DFT results

Calculations on a sulfur-for-oxygen substitution (S$_\text{O}$) (next to 1 Ti) in tetragonal perovskite BaTiO$_{3}$ (8.33% S) with DD-r2SCANH yield a calculated largest spacing between adjacent energy levels near the Fermi level of 3.303 eV and a calculated energy of the lowest unoccupied state relative to the highest occupied state of 3.303 eV. In the lab, undoped BaTiO3 (tetragonal, P4mm) shows a band gap of 3.3 eV.
Calculations on a neutral O interstitial in LaBiO3 in P21/c (40-atom cell) with DD-PBE0 yield a calculated largest spacing between adjacent energy levels near the Fermi level of 2.549 eV and a calculated energy of the lowest unoccupied state relative to the highest occupied state of 0.959 eV.
Calculations on Ba5SSe4 in Immm with r2SCAN0 yield a calculated largest spacing between adjacent energy levels near the Fermi level of 3.829 eV and a calculated energy of the lowest unoccupied state relative to the highest occupied state of 3.829 eV.
Calculations on monoclinic Ga$_{8}$TeSe$_{5}$S$_{2}$ in No. 6 with HSE06+D3(BJ) yield a calculated largest spacing between adjacent energy levels near the Fermi level of 1.825 eV and a calculated energy of the lowest unoccupied state relative to the highest occupied state of 1.825 eV.